Computed values

| Formula | Case | Functional | Remark | Result |
|---|---|---|---|---|
| Cl/Si(100)-(2×1) at 1 ML coverage (one Cl on each dimerized Si) | band of the Si-Cl stretch of Cl bonded to Si (mixed with the motion of the slab's own bonds; the higher in wavenumber of 2 such; one mode per cell), in-plane cell area of 1.2 nm² | rev-vdW-DF2 | - | avg. bond length (stretching bonds) 2.074 Å |
| amorphous SiO2 with 4.1 OH/nm² | band of the Si-H stretch of SiH3 bonded to O (the lower in wavenumber of 2 such; one mode per cell) at the reacting site after the step O-H* + SiH3(NiPr2) → O-SiH3* + HNiPr2, in-plane cell area of 1.5 nm² | rev-vdW-DF2 | one small patch, and a learned potential made the glass; the product may have lower forms | avg. bond length (stretching bonds) 1.504 Å |
| hydroxylated (-111) surface of monoclinic HfO2 with 2.3 terminal OH/nm² and 2.3 bridging OH/nm² | band of the symmetric W-F stretch of F bonded to W (mixed with the bend of OH bonded to two Hf; one mode per cell) at the reacting site after the step O-H* + WF6 → O-WF5* + HF, in-plane cell area of 1.3 nm² | r2SCAN+rVV10 | the product may have lower forms | avg. bond length (stretching bonds) 1.848 Å; k_∥ (Cartesian, interatomic, along the bond) 27.2 eV/Å²; assigned motion's contribution to the vibrational band 74 % |
| bare AlN(10-10) | band of the symmetric C-H stretch of CH3 bonded to Si (2 modes per cell) at the reacting site after the step SiMe3(NMe2) → SiMe3* + NMe2*, in-plane cell area of 0.9 nm² | rev-vdW-DF2 | the product may have lower forms | avg. bond length (stretching bonds) 1.103 Å |
| β-Si3N4(0001) with NH2 and NH coverages of 6.0 and 6.0 nm⁻² | band of the symmetric N-H stretch of weakly hydrogen-bonded NH2 bonded to Si (one mode per cell) at the reacting site after the step N-H* + HfCp(NMe2)3 → N-Hf(C5H5)(NMe2)2* + HNMe2, in-plane cell area of 1.5 nm² | rev-vdW-DF2 | the product may have lower forms | avg. bond length (stretching bonds) 1.021 Å |
| H/Ge(100)-(2×1) at 1 ML coverage (one H on each dimerized Ge) | band of the antisymmetric N-C stretch of CH3 bonded to N (mixed with the skeletal bend at Ge bonded to three Ge and N; rock of CH3 bonded to N; one mode per cell) at the reacting site after the step Ge-H* + SiMe3(NMe2) → Ge-NMe2* + SiHMe3, in-plane cell area of 1.3 nm² | r2SCAN+rVV10 | the product may have lower forms | avg. bond length (stretching bonds) 1.453 Å; k_∥ (Cartesian, interatomic, along the bond) 20.1 eV/Å²; assigned motion's contribution to the vibrational band 54 % |
| hydroxylated α-Al2O3(0001), with 15.3 bridging OH per nm² | band of the antisymmetric Si-C stretch of CH3 bonded to Si (mixed with the rock of CH3 bonded to Si; 2 modes per cell) at the reacting site after the step O-H* + SiMe3Cl → O-SiMe3* + HCl, 1.4 nm² cell | rev-vdW-DF2 | the product may have lower forms | avg. bond length (stretching bonds) 1.892 Å |